Computed values

1. MoOBr3 on Si-terminated tetragonal MoSi2(112): rev-vdW-DF2 (remark: some starts fell apart, so it may be short-lived) r(Mo–O) within the adsorbate 2.35 Å